crystal & case & functional & remark & minimum bond distance r_min(Al–O) [Å] & longest Al–O bond [Å] & surface–adsorbate Al–I bond length [Å] \\
\hline
amorphous Al2O3 with 7.2 OH per nm² & surface Al atom (bonded to 5 O, and to I of the adsorbate; 2.0 Å below the adsorbate-free surface's top heavy atom) beside intact adsorbed HfI4, coverage 0.90 per nm² & r2SCAN+rVV10 & one small patch, and a learned potential made the glass; the surface is metastable, as it has a lower form; a bond of the surface opens & 1.84 & 2.03 & 2.81 \\